Simulation summary

r²SCAN with HSE06 band edges gives AlAs(001) with a NiAl overlayer (remark: this method failed a lab check: a barrier's change between two contacts on one III–V crystal; this method failed a lab check: a barrier's change between two nitrides or other such compounds on Si or Ge) an n-type Schottky barrier height of 0.95 eV and a p-type Schottky barrier height of 1.05 eV.
r²SCAN with HSE06 band edges predicts that AlGaN₂(0001̄) with a HfRh overlayer (remark: this method failed its lab check) has an n-type Schottky barrier height of 1.62 eV and a p-type Schottky barrier height of 2.57 eV.